Crystal & Symmetry & System & Theory & off-diagonal share of the phonon thermal conductivity at 300 K from r2SCAN Boltzmann transport with one atomic species assigned a different mass [%] & 4-phonon to total scattering rate ratio τ$_{4ph}$⁻¹/τ$_{tot}$⁻¹ for heat-carrying modes with one element's mass rescaled (phonon BTE, r2SCAN, 300 K) [%] & Λ$_{50}$ at 300 K (phonon BTE, r2SCAN, mass of one element changed) [nm] & κ$_L$ along a at 300 K (BTE, r2SCAN, one element's mass modified) [W m⁻¹ K⁻¹] & κ$_l$,b (300 K, BTE, r2SCAN, mass substitution on one element) [W m⁻¹ K⁻¹] & c-axis lattice thermal conductivity at 300 K from the Boltzmann transport equation in r2SCAN with the atomic mass of one element altered [W m⁻¹ K⁻¹] \\
\hline
Be$_2$GeSiN$_4$ & #31 & temperature: 300, mass of: Ge, mass: 28.1 & Boltzmann equation in r2SCAN, with Ge's mass set to 28.1 & 0.19 & 1.8 & 181.5 & 158.65 & 113.78 & 134.28 \\